Simulation summary

MnRhCoGa (F-43m) | RPA@PBEsol (remark: doubtful: it includes the strain energy of another functional's geometry) | formation energy -0.39 eV/atom
CsRbAg2Cd2Se4 (P-4m2, #115), 1 + 1 superlattice | PBEsol | formation energy -0.67 eV/atom
CaLaTeSe (P4/mmm, #123), 1 + 1 superlattice | PET-OMAD-S (machine-learned potential) | formation energy -1.67 eV/atom
CaYSe2 (P4/mmm, #123) | MACE-MPA-0 (machine-learned potential) | formation energy -1.89 eV/atom
Hf2Zr2FeCoNi2 (Amm2), 2 + 2 superlattice | HSE06 (remark: doubtful: it includes the strain energy of another functional's geometry) | formation energy -0.12 eV/atom
TaTiNb4Mo6 (Cmmm, #65), 1 + 1 superlattice | LDA (remark: doubtful: it includes the strain energy of another functional's geometry) | formation energy -0.12 eV/atom
HfCu3 (Pm-3m, #221) | vdW-DF-cx (remark: doubtful: it includes the strain energy of another functional's geometry) | formation energy 0.13 eV/atom
CoCuNiSi3 (R3m) | PET-OMat-S (machine-learned potential) | formation energy -0.26 eV/atom
PtAuNiGa (P4/nmm, #129), 1 + 1 superlattice | optB88-vdW (remark: doubtful: it includes the strain energy of another functional's geometry) | formation energy -0.17 eV/atom
Cu4Ge2Se3S3 (Pmm2, #25), 1 + 1 superlattice | PBEsol | formation energy -0.29 eV/atom
FeCo2Ir2ZnGa2 (P4mm, #99), 1 + 1 superlattice | HSE06 (remark: doubtful: it includes the strain energy of another functional's geometry) | formation energy -0.38 eV/atom
LaZnGa2Ge (I4mm) | PBEsol | formation energy -0.49 eV/atom
EuCuSeF (P4/nmm, #129) | SevenNet-0 (machine-learned potential) | formation energy -1.98 eV/atom
LaLuO3 (P2/m), 1 + 1 superlattice | TPSS (remark: doubtful: it includes the strain energy of another functional's geometry) | formation energy -3.48 eV/atom
BaGaBi (P3m1, #156) | PBEsol | formation energy -0.63 eV/atom
La2Ni4InPb (P2/m, #10), 2 + 2 superlattice | PET-OMat-S (machine-learned potential) | formation energy -0.40 eV/atom
In2Ga2PN2Sb (C2), 1 + 1 superlattice | PBEsol | formation energy -0.05 eV/atom
LiCuGeSe3 (P1, #1), 1 + 1 superlattice | LDA (remark: doubtful: it includes the strain energy of another functional's geometry) | formation energy -0.43 eV/atom
Ta5Mn (Cmmm) | SevenNet-l3i5 (machine-learned potential) | formation energy 0.01 eV/atom
Co3Ni (C2/m) | PET-OMat-S (machine-learned potential) | formation energy 0.01 eV/atom
RhAuIn4 (P4/mmm, #123) | HSE06 | formation energy -0.38 eV/atom
Ta2Cr3Co (R-3m) | HSE06 (remark: doubtful) | formation energy 0.38 eV/atom
Cs2BiSbTe4 (Pm, #6), 2 + 2 superlattice | HSE06 | formation energy -0.62 eV/atom
Ti3Hf (P63/mmc) | r2SCAN | formation energy 0.02 eV/atom
YPt2B2C (I4/mmm) | RPA@r2SCAN | formation energy -0.64 eV/atom
Ag2Cd2InGa (Pm, #6) | r2SCAN+SOC (remark: doubtful: it includes the strain energy of another functional's geometry) | formation energy 0.03 eV/atom
AlVO4 (Fd-3m) | PBEsol | formation energy -2.53 eV/atom
Ti2TaWMo2Co2 (Pmm2, #25), 2 + 2 superlattice | PBEsol | formation energy -0.05 eV/atom
LaScAl2O6 (P4/mmm), 1 + 1 superlattice | MACE-MPA-0 (machine-learned potential) | formation energy -3.23 eV/atom
MgCdZnHgSe4 (Pm, #6), 2 + 2 superlattice | vdW-DF-C09 (remark: doubtful: it includes the strain energy of another functional's geometry) | formation energy -0.64 eV/atom
Sr3MgSe2S2 (P4mm), 4 + 4 superlattice | LDA (remark: doubtful: it includes the strain energy of another functional's geometry) | formation energy -1.91 eV/atom
Rh2AlIn (R-3m, #166), 4 + 4 superlattice | MACE-MPA-0 (machine-learned potential) | formation energy -0.73 eV/atom